Computed values

formula	system	method	remark	result
lithium–cesium neutral-atom pair in isolation	spin treatment: unrestricted, state: lowest found	scalar-relativistic r²SCAN	-	expectation value of S² (0.8 Å apart) 2.01; expectation value of S² (0.9 Å apart) 2.01; expectation value of S² (1 Å apart) 2.01; expectation value of S² (1.1 Å apart) 2.00; expectation value of S² (1.2 Å apart) 2.00; expectation value of S² (1.3 Å apart) 2.00
sulfur–tellurium neutral-atom pair in isolation	spin treatment: unrestricted, state: lowest found	scalar-relativistic r²SCAN	the basis may hold a barely bound electron too tightly	expectation value of S² (0.4 Å apart) 0.00
beryllium–aluminum neutral-atom pair in isolation	spin treatment: unrestricted, state: lowest found	scalar-relativistic r²SCAN	-	expectation value of S² (0.25 Å apart) 0.79; expectation value of S² (0.3 Å apart) 3.75; expectation value of S² (0.35 Å apart) 3.75; expectation value of S² (0.4 Å apart) 3.75; expectation value of S² (0.45 Å apart) 3.75; expectation value of S² (0.5 Å apart) 3.75
gallium–rhodium neutral-atom pair in isolation	spin treatment: unrestricted, state: lowest found	scalar-relativistic r²SCAN	-	expectation value of S² (1.3 Å apart) 0.00; expectation value of S² (1.4 Å apart) 0.00; expectation value of S² (1.5 Å apart) 0.00; expectation value of S² (1.6 Å apart) 0.00; expectation value of S² (1.8 Å apart) 0.00; expectation value of S² (2 Å apart) 0.00
sodium–hafnium neutral-atom pair in isolation	spin treatment: unrestricted, state: lowest found	scalar-relativistic r²SCAN	-	expectation value of S² (2 Å apart) 3.80; expectation value of S² (2.2 Å apart) 3.81; expectation value of S² (2.4 Å apart) 3.81; expectation value of S² (2.6 Å apart) 3.89; expectation value of S² (2.8 Å apart) 3.89
an isolated pair of neutral C and Lu atoms	lowest electronic state found, spin-unrestricted	scalar-relativistic r²SCAN	-	expectation value of S² (1.1 Å apart) 0.75; expectation value of S² (1.2 Å apart) 0.75; expectation value of S² (1.3 Å apart) 0.75; expectation value of S² (1.4 Å apart) 0.76; expectation value of S² (1.5 Å apart) 0.76; expectation value of S² (1.6 Å apart) 0.76
selenium–lanthanum neutral-atom pair in isolation	spin treatment: unrestricted, state: lowest found	scalar-relativistic r²SCAN	-	expectation value of S² (0.7 Å apart) 3.80; expectation value of S² (0.8 Å apart) 0.86; expectation value of S² (0.9 Å apart) 0.75; expectation value of S² (1 Å apart) 0.75; expectation value of S² (1.1 Å apart) 3.76; expectation value of S² (1.2 Å apart) 3.76
magnesium–gold neutral-atom pair in isolation	spin treatment: unrestricted, state: lowest found	scalar-relativistic r²SCAN	-	expectation value of S² (2 Å apart) 0.76; expectation value of S² (2.2 Å apart) 0.76